{"formula": "baddeleyite-type HfO2", "case": "complex formed by an Al atom occupying a Hf lattice site and a La atom occupying a Hf lattice site, charge -1, spin 1/2, about C1 symmetry, nucleus: Hf with 7 O at 2.06 to 2.21 Å, 3.06 Å from the atom with the most spin", "xc": "HSE06", "remark": "this charge is never the stable one; the isotropic part lacks core polarization", "principal component of A(¹⁷⁷Hf) with the smallest absolute value [MHz]": -8.98, "intermediate-magnitude principal value of the ¹⁷⁷Hf hyperfine tensor [MHz]": -9.31, "¹⁷⁷Hf HFC principal value Aii (greatest in magnitude) [MHz]": -10.5}
{"formula": "HfSiO4", "sg": "I41/amd, #141", "case": "complex formed by an Al atom occupying a Si lattice site and a P atom occupying a Si lattice site, charge +1, spin 1/2, about Cs symmetry, nucleus: Hf with 8 O at 2.10 to 2.33 Å, 2.33 Å from the atom with the most spin", "xc": "HSE06", "remark": "the isotropic part lacks core polarization", "principal component of A(¹⁷⁷Hf) with the smallest absolute value [MHz]": -10.1, "intermediate-magnitude principal value of the ¹⁷⁷Hf hyperfine tensor [MHz]": -10.4, "¹⁷⁷Hf HFC principal value Aii (greatest in magnitude) [MHz]": -11.8}
{"formula": "HfZrO4", "sg": "Pc", "case": "W on Hf's site next to a vacancy of Zr, polar orthorhombic phase, Hf and Zr in alternate (001) planes, charge -1, spin 1/2, about C1 symmetry, nucleus: Hf with 7 O at 2.01 to 2.29 Å, 2.12 Å from the atom with the most spin", "xc": "HSE06", "remark": "this charge is never the stable one; the isotropic part lacks core polarization", "principal component of A(¹⁷⁷Hf) with the smallest absolute value [MHz]": -21.4, "intermediate-magnitude principal value of the ¹⁷⁷Hf hyperfine tensor [MHz]": -22.5, "¹⁷⁷Hf HFC principal value Aii (greatest in magnitude) [MHz]": -24.0}
{"formula": "alpha-Al2O3", "case": "complex formed by a Hf atom occupying an Al lattice site and a Mg atom occupying an Al lattice site, charge +1, spin 1/2, about C1 symmetry, nucleus: Hf with 6 O at 1.97 to 2.14 Å, part of the defect, 4.34 Å from the atom with the most spin", "xc": "HSE06", "remark": "the isotropic part lacks core polarization", "principal component of A(¹⁷⁷Hf) with the smallest absolute value [MHz]": 0.00, "intermediate-magnitude principal value of the ¹⁷⁷Hf hyperfine tensor [MHz]": -0.01, "¹⁷⁷Hf HFC principal value Aii (greatest in magnitude) [MHz]": 0.77}